Calculated properties

Pt5MgP (space group P4/mmm), C atom occupying a P lattice site, substitution level 1/4 / DFT-r2SCAN / near-Fermi-level density of states (DOS, window half-width ≈ 0.4 eV): 0.449 states/eV per atom
Hg2GeSe4 (space group I-4), Ga atom occupying a Hg lattice site (site 2 of 2), substitution level 1/10 / r2SCAN+SOC (remark: doubtful: it includes the strain energy of another functional's geometry) / ΔE_sub: -0.10 eV
ZnZr4O2 (space group P21/m), neutral interstitial Zn, 28-site supercell / DFT-r2SCAN / largest displacement magnitude among host-lattice atoms: 1.303 Å
WV15 (space group Cmmm), Ti atom occupying a vanadium lattice site (site 4 of 7), 6.67% Ti doping / r2SCAN+D3(BJ)-ATM+SOC / near-Fermi-level density of states (DOS, window half-width ≈ 0.4 eV): 1.556 states/eV per atom
SiC2N4 (space group Pn-3m), Co atom occupying a C lattice site, substitution level 1/16 / r2SCAN+rVV10 / net spin magnetisation per cell: 1 μB / largest single-site spin moment (m_max): 0.873 μB
Pt2SSe2Te (space group P21), nanosheet, 2 layers thick / rev-vdW-DF2 / electron effective mass: 0.63 m_e
NiAs-type CuSn (space group P63/mmc) / DFT-r2SCAN / near-Fermi-level density of states (DOS, window half-width ≈ 0.4 eV): 0.326 states/eV per atom
Ga5InN4As2 (space group Cm), neutral N antisite on the As site (next to 3 Ga and 1 In), 36-site supercell / DFT-HSE06 / near-Fermi-level density of states (DOS, window half-width ≈ 0.4 eV): 0.026 states/eV per atom